Calculated properties

r²SCAN gives CoAuZn6 (P-1) a total magnetic moment per atom of 0.00 μB per atom.
r²SCAN gives glassy CuIrAlZr (atomic ratio Cu:Ir:Al:Zr = 66:20:8:6) (remark: a learned potential made the glass; the density missed its lab check) a mean coordination by solid-angle shells of 12.107 and a mean bond length by solid-angle shells of 2.63 Å.